Ag2CdSiSe4 [No. 121]; SevenNet-l3i5+D3(BJ) (machine-learned potential); elastic constant C44: 10.52 GPa; Poisson's ratio (Hill average): 0.420; longitudinal speed of sound in a polycrystal: 3.475 km/s; transverse speed of sound in a polycrystal: 1.288 km/s; elastic Debye temperature: 148.2 K